Crystal & Symmetry & Case & Functional & Remark & Result \\
\hline
Nb$_{3}$S$_{6}$Sn & P6$_{3}$/mcm & r2SCAN structure & HSE06 + Boltzmann transport with a constant mean free path & the same calculation in r2SCAN missed its lab check; so anisotropic that a polycrystal's value can lie far from the mean; numerically unsure, as it hardly conducts in one direction & ordinary low-field Hall coefficient R$_{H}$ for B ∥ a at 295 K (negative for electrons) 10.5 ×10⁻¹⁰ m³/C; normal Hall coefficient at 295 K in a weak magnetic field parallel to c (negative for n-type conduction) 15.9 ×10⁻¹⁰ m³/C; orientation-averaged normal Hall coefficient at 295 K (low field, negative for n-type conduction) 12.3 ×10⁻¹⁰ m³/C \\
ZrAs2 & Pnma & r2SCAN structure, axes b < a < c & LAK + Boltzmann transport with a constant relaxation time & the same calculation in r2SCAN missed its lab check on Hall coefficients for a constant mean free path; the mean Hall coefficient's sign depends on the scattering that is assumed; so anisotropic that a polycrystal's value can lie far from the mean & ordinary low-field Hall coefficient R$_{H}$ for B ∥ a at 295 K (negative for electrons) 44.8 ×10⁻¹⁰ m³/C; weak-field ordinary Hall coefficient at 295 K with the magnetic field along the b axis -27.6 ×10⁻¹⁰ m³/C; normal Hall coefficient at 295 K in a weak magnetic field parallel to c (negative for n-type conduction) 2.27 ×10⁻¹⁰ m³/C; orientation-averaged normal Hall coefficient at 295 K (low field, negative for n-type conduction) 6.49 ×10⁻¹⁰ m³/C \\